[ωB97X-D3(BJ)] product complex of the gas-phase ligand exchange Ti(CH3)Cl3 + Al(N(CH3)2)3 → Ti(N(CH3)2)Cl3 + Al(N(CH3)2)2(CH3), singlet spin state: Ti-C distance (bond that the reaction breaks) = 4.05 Å, Ti-C Mayer bond order (bond that the reaction breaks) = 0.00, Al-N distance (bond that the reaction breaks) = 3.68 Å, Al-N Mayer bond order (bond that the reaction breaks) = 0.00, Ti-N distance (bond that the reaction forms) = 1.82 Å, Ti-N Mayer bond order (bond that the reaction forms) = 1.30
[ωB97X-D3(BJ)] pre-reactive complex for the protonolysis reaction Ti(CH3)Cl3 + N2H4 → Ti(NH2NH)Cl3 + CH4 in the gas phase, singlet spin state: Ti-C distance (bond that the reaction breaks) = 2.04 Å, Ti-C Mayer bond order (bond that the reaction breaks) = 1.19, H-N distance (bond that the reaction breaks) = 1.02 Å, H-N Mayer bond order (bond that the reaction breaks) = 0.95, Ti-N distance (bond that the reaction forms) = 2.28 Å, Ti-N Mayer bond order (bond that the reaction forms) = 0.42